{"formula": "C at the Σ5 (001) twist grain boundary in fcc Rh", "case": "one solute atom per 0.72 nm²", "xc": "r2SCAN", "remark": "not checked against measurements", "E_seg^FS (interstitial site in bulk Rh → most stable site on either fracture surface, negative = bound) [eV]": -1.61}